AlMe2Cl adsorbed on amorphous HfO2 with 6.7 OH per nm², molecular adsorption, coverage 0.84 nm⁻²; r2SCAN+rVV10 (remark: not checked against measurements; one small patch, and a learned potential made the glass; counts from the monomer, though the vapour can be largely dimers); adsorbate binding energy Eb (more negative = stronger binding): -2.18 eV
the reaction CH3NCH2* → CH3NCH* + H* on Al-terminated Al3Ta(110); r2SCAN+rVV10//rev-vdW-DF2 (remark: not checked against measurements); reaction energy E_rxn, non-interacting separate adsorbates: 0.64 eV
reaction Ni(iPr-dad)2(g) + 2 SiH3N(CH3)2(g) → NiSi2(s) + iPr-dad(g) + CH3CHCH2(g) + 5/3 CH2CCH2(g) + 4 HCN(g) + 26/3 H2(g), iPr-dad: 1,4-diisopropyl-1,4-diazabutadiene; rev-vdW-DF2 (remark: this method missed its lab check, putting depositions too far uphill); ΔE_rxn (electronic): 11.38 eV; Gibbs free energy change at 200 °C for gaseous reactants and products each at 1 bar: 0.35 eV; Gibbs free energy change at 300 °C for gaseous reactants and products each at 1 bar: -1.54 eV; Gibbs free energy change at 400 °C for gaseous reactants and products each at 1 bar: -3.46 eV
diamond cubic Si, substitutional C atom complexed with a substitutional Bi atom (C(Si)–Bi(Si)), charge -1, atom: Si with 3 Si at 2.31 to 2.34 Å and 1 Bi at 2.65 Å, 2.7 Å from the defect; PBEsol ΔSCF on r2SCAN geometries (remark: such values missed their lab check; one k-point can split like atoms by about 0.3 eV; the frozen core may make Si's shifts 10 to 20% too large); Si 2p binding energy shift with respect to the pristine bulk: -0.45 eV
amorphous In-Zn mixed oxide with a molar In-to-Zn ratio of 1:2, O atom (bonded to 1 In and 3 Zn at 1.95 to 2.21 Å), undefected host, quenched structure no. 2; r2SCAN with semicore states (remark: such values missed their lab check; a learned potential made the glass); ¹⁷O quadrupole coupling C_Q (eQV_zz/h): -2.86 MHz
B interstitial at the Σ3 (112)[1-10] symmetric tilt grain boundary of CsCl-type RuAl, GB solute coverage = 2.29 atoms nm⁻²; r²SCAN; minimum B-Ru distance: 1.97 Å; minimum B-Al distance: 2.08 Å; Q_Bader of solute B: -0.86 e; grain boundary expansion relative to the clean boundary, measured along the boundary normal: 0.16 Å
amorphous TiO2 with 4.1 OH/nm², reaction Ru(tmm)(CO)3 → Ru(tmm)(CO)2* + CO (Ru(tmm)(CO)3 = tricarbonyl(trimethylenemethane)ruthenium) at a full inhibitor layer of ethanol (bound by EtOH + OH* → C2H5O* + H2O; 4.1 per nm²), cell footprint 1.46 nm²; ωB97M-V//r2SCAN+rVV10 (remark: not checked against measurements; one patch of a glass that a learned potential made); energy of the transition state with respect to the separated reactants: 1.12 eV; barrier height measured from the adsorbed state: 1.87 eV; ΔE_rxn (separated reactants → adsorbed products): 0.42 eV; ΔEr for non-interacting reactants going to non-interacting products: 0.63 eV
gas-phase oxidative addition MoCp2 + SiH2Cl2 → MoH(SiHCl2)Cp2; r2SCAN-D4//ωB97X-D3(BJ) (remark: the same calculation in ωB97M-V missed its lab check on transition metals' reaction enthalpies); enthalpy change from reactants to products at 298 K: -180.2 kJ/mol
gas-phase ion-pair dissociation e⁻ + SiF4(NH3) → SiF3(NH3)⁺ + F⁻ + e⁻; r2SCAN-D4//ωB97X-D3(BJ) (remark: not checked against measurements); thermochemical threshold Eth(0 K): 9.04 eV
HCOOH* → COOH* + H* on Ir(111) precovered with 11.6 F/nm², 1.03 nm² of surface per periodic cell; r2SCAN+rVV10//rev-vdW-DF2 (remark: the same calculation in rev-vdW-DF2 missed its lab check on clean surfaces' barriers; any barrier to entering the layer is left out); apparent activation energy relative to the gas-phase reactant: -1.23 eV
reaction cyclo[CH(SiH3)CHCHCHCH]* → cyclo[CH(SiH2)CHCHCHCH]* + H* on Si-terminated C49-TiSi2(021) (axes a < c < b); RPBE//rev-vdW-DF2 (remark: not checked against measurements); reaction energy E_rxn, non-interacting separate adsorbates: -0.08 eV
amorphous In-Zn mixed oxide with a molar In-to-Zn ratio of 1:3, In atom (neighbours O at 2.05, 2.07, 2.12, 2.28 and 2.29 Å; nearest metal Zn at 3.07 Å; 4.7 Å from the defect) at an O vacancy (charge +1; the missing O was bonded to 4 Zn; nearest metals Zn at 1.7 Å, Zn at 2.0 Å, Zn at 2.4 Å, Zn at 2.5 Å and Zn at 3.4 Å); LAK on r2SCAN geometries (remark: a learned potential made the glass; this form is never the stable one in HSE06); Ns↑ − Ns↓ in the atom's PAW sphere: 0.004 electrons; atomic p spin population (PAW sphere): 0.004 electrons; local d spin magnetization in the PAW sphere: 0.001 electrons
the reaction Ti(N(CH3)2)3(Cp)* + H* → Ti(N(CH3)2)2(Cp)* + HN(CH3)2* on Al-terminated Al3Ti(110); RPBE//rev-vdW-DF2 (remark: this method puts whole depositions too far uphill); reaction energy E_rxn, non-interacting separate adsorbates: -1.16 eV
reaction N2H4* → 2 NH2* on Ru(0001) precovered with 0.6 cymene per nm², 1.59 nm² cell, cymene: p-cymene; rev-vdW-DF2; r‡(N–N), breaking bond: 1.86 Å; TS imaginary mode frequency with a frozen slab (absolute value): 410 1/cm; net adsorbate charge at the transition state from Bader analysis: -0.12 e; ΔE_ZPE‡ for the forward reaction: -0.10 eV
amorphous Al2O3 with 7.2 OH/nm², MoCl5 adsorbed on a full inhibitor layer of butanoic acid (bound by nPrCOOH + OH* → C4H7O2* + H2O; 4.5 per nm²), less one molecule per cell,, cell footprint 1.11 nm²; transition-state theory on rev-vdW-DF2//r2SCAN+rVV10 (remark: not checked against measurements; one patch of a glass that a learned potential made; the reference layer relaxed to a lower form; the slab has a lower form; with estimated vibrations); activation energy of non-dissociative desorption at 400 °C (Arrhenius): 1.20 eV; log10(k_des/s⁻¹) for molecular desorption at 250 °C: 5.6; log10(k_des/s⁻¹) for molecular desorption at 400 °C: 8.2; log10(k_des/s⁻¹) for molecular desorption at 550 °C: 9.8
vacancy of Se beside a vacancy of Se across the layer in free-standing monolayer 2H-MoSe2; r2SCAN+rVV10+SOC (remark: such values missed their lab check); (0/-1) acceptor level above the valence band: 1.21 eV; (0/-1) acceptor level below the conduction band: 0.25 eV; position of the 0/-1 defect transition level relative to E_vac: -4.27 eV
Al2Pt (#225), CaF2 prototype, tensile axis ∥ [100], all other σij = 0; RPBE (remark: the same calculation in r2SCAN missed its lab check; in r2SCAN an instability sets in before the peak); ideal tensile strength (first maximum of the true stress): 32.5 GPa
cyclo[CH(CH2CH3)CH2CH2CH2CH2] on Si-terminated IrSi(011) (axes b < a < c); RPBE//rev-vdW-DF2 (remark: the same calculation in rev-vdW-DF2 missed its lab check); adsorption energy ΔE_ads (exothermic negative): 0.38 eV; formation energy with CH4(g) and H2(g) as reference states: 6.05 eV
wurtzite AlN doped with 25% In on the cation sites, with the dopants aligned in continuous columns along the c axis, fully relaxed Al36In12N48 supercell; r2SCAN+rVV10 (remark: not checked against measurements); a: 3.209 Å; unit-cell parameter c: 5.153 Å
single Al atom on S-deficient freestanding monolayer 1T-ZrS2, with a closest pair of S atoms removed from the top and bottom surfaces, adsorption geometry, 46-atom sheet under periodic boundary conditions; r2SCAN+rVV10 (remark: the spin state depends on the k-mesh); E_HOMO − E_vac (atom side): -5.15 eV; absolute LUMO level on the vacuum scale, atom side: -4.99 eV
model SiOCH: methylated a-SiO2, 2.8 Si-CH3 nm⁻², 1.4 OH nm⁻², reaction O-H* + SiMe2(tBu)(NMe2) → O-SiMe2(tBu)* + HNMe2 (SiMe2(tBu)(NMe2) = (tert-butyl)(dimethylamino)dimethylsilane), cell footprint 1.45 nm²; r2SCAN+rVV10 (remark: one patch of a glass that a learned potential made; the slab may have a lower form); dTS(H–N) of the bond formed in the reaction: 1.03 Å; dTS(Si–O) of the bond formed in the reaction: 2.34 Å; dTS(O–H) of the bond cleaved in the reaction: 1.77 Å; dTS(Si–N) of the bond cleaved in the reaction: 1.92 Å; lower bound on the imaginary frequency of the transition state: 82 1/cm; ZPE correction to ETS (reference: separated reactants): 0.16 eV
gaseous RuO2I2, name: diiododioxoruthenium; PBE0-D3(BJ)//ωB97X-D3(BJ) (remark: not checked against measurements; probably a little low, as the bonds to iodine come out too short); vertical electron affinity (VEA): 2.84 eV; anion VDE: 3.46 eV
V3Ta2Si (#194), after r2SCAN structural relaxation; r2SCAN + Boltzmann transport with a constant mean free path (remark: this method missed its lab check); apparent carrier concentration from the magnitude of the mean Hall coefficient at 295 K: 5.54 ×10²² cm⁻³; Hall mobility per nm of mean free path at 295 K: 0.918 cm²/Vs
amorphous In-Ga-Zn oxide (In:Ga:Zn = 1:1:2), O atom (bonded to 1 In and 2 Ga; 2.85 Å from the defect) at interstitial H (charge +1; as a hydroxyl; nearest metals Ga at 2.3 Å, Zn at 2.4 Å, Ga at 2.7 Å, Zn at 2.9 Å and Ga at 3.6 Å); r²SCAN (remark: not checked against measurements; a learned potential made the glass; without the cell's charged background, about 0.2 eV higher per unit of positive charge; with the core hole its sign may differ); initial-state O 1s core-level shift (CLS) from the mean O binding energy in the defect-free film: 0.52 eV; change in the atom's initial-state O 1s binding energy on introducing the defect: 0.61 eV